Task: estimate the DFT (PBE) result for InGaAlP$_3$ [P3m1, trigonal].
Answer: harmonic mean of the directional hole effective masses 0.230 m_e, G$_{Hill}$ 41.26 GPa, VRH Young's modulus 103.8 GPa, elastic stiffness coefficient c$_{11}$ 131.8 GPa and elastic stiffness coefficient c$_{12}$ 42.90 GPa

Q: What does mBJ give for Cs4Ga3BSe12 [P1]?
A: The harmonic mean of the directional hole effective masses is 2.771 m_e.

Task: estimate the DFT (PBEsol) result for ordered Cs$_{0.5}$Rb$_{0.5}$BiF$_4$ [P2/m, monoclinic] (remark: doubtful).
Answer: harmonic mean of the directional hole effective masses 2.024 m_e

Task: estimate the PBE+U result for CdZn$_3$SO$_3$ [Pm, monoclinic].
Answer: harmonic mean of the directional hole effective masses 0.461 m_e